First-principles data

Formula, Symmetry, System, Functional, Remark, Result, experiment
rhombohedral antimony triselenide, #166, "nanosheet, 2-layer-thick film", PBE+D3, -, electron affinity (EA) 4.83 eV, Sb2Se3 (Pnma): electron affinity 4.15 eV
cubic Sn4Ge3C, #215, -, DFT-PBE, -, calculated density 5.625 g/cm^3; mean nearest-neighbour (NN) spacing 2.446 angstrom; unit-cell edge length a 5.925 angstrom; mean interatomic distance between germanium and its 4 nearest neighbouring atoms 2.658 angstrom; mean interatomic distance between carbon and its 4 nearest neighbouring atoms 2.319 angstrom, -
Sb3GaSeS3Te2, Cm, "sheet, 2 layers", HSE06@PBE, doubtful, electron affinity (EA) 5.37 eV, -
In4Ga2P3As3, Cm, -, PBE+rVV10L, doubtful: the gap is so narrow that the bands may be inverted, hole conductivity effective mass (directional harmonic mean) 0.063 mₑ, -
trigonal silver subfluoride(10-10) surface, #164, thickness t = 7.5 Å, DFT (LDA), -, E_vac − EF 5.17 eV, -
orthorhombic iron(III) niobate, #22, "Mn_Fe defect, 1/8 substitution", DFT-PBE, -, net spin magnetization integrated over the cell 1 μB; maximum atom-resolved spin moment 3.601 μB, -
ZrTiO4, I-4m2, "(100) surface, 5.9 Å film", DFT-PBE, -, mean nearest-neighbour (NN) spacing 1.906 angstrom; geometric slab thickness excluding atomic radii 4.869 angstrom; min. internuclear distance 1.754 angstrom, -
Hg4SnGeSe8, C2, "neutral Hg vacancy (site 3 of 3), 28-atom cell, from the pure elements", DFT-PBE, -, formation energy E_f 1.30 eV, -